DFT results

Formula & Symmetry & Case & Theory & Remark & Result \\
\hline
Fe$_{5}$Co$_{3}$PtNi & P4mm & ε_[110] = -1.5%, uniaxial & MS2 & doubtful: it relaxed to a cell whose proportions differ from the given one's by over 8% & net magnetization 2.11 μB/atom \\
CaCoGe & P4/nmm & - & HSE06 hybrid DFT & - & frequency of the lowest Γ-point optical mode (negative values denote imaginary frequencies) 143.8 1/cm \\
zincblende SiGe & F$\bar{4}$3m & ε_[001] = +1%, uniaxial & rSCAN & - & electron effective mass 0.27 m₀ \\
ScGe2SbTe5 & P3m1 & at 1 GPa & GW (G0W0@HSE06) & doubtful & calculated minimum direct band gap 0.587 eV \\
Hf3S2Se2Te2 & P3m1 & +5.4% shear strain between [1-100] and [0001] & MS2 & - & electronic density of states near the Fermi level (within about 0.2 eV) 0.208 states/eV per atom \\
HfPd$_{2}$O$_{6}$ & P$\bar{3}$1m & - & PBEsol+DMFT & - & largest local d moment surviving at long times in the paramagnet 0.000 μB; largest equal-time local magnetic moment of any d shell 1.095 μB \\
HfZr$_{2}$Cu & P4/mmm & - & DFT (PBEsol) & - & E$_{form}$ -0.10 eV atom⁻¹ \\
Co$_{2}$Cu$_{5}$Ni$_{5}$ & C2/m & biaxially strained by -0.75% in the (001) plane & DFT (PBEsol) & - & spin polarisation in the vicinity of the Fermi level -52.81 %; maximum local spin moment 1.725 μB; E$_{strained}$ − E$_{unstrained}$ 0.883 meV/atom; average in-plane stress (σ$_{xx}$ + σ$_{yy}$)/2 (tensile > 0) -1.791 GPa \\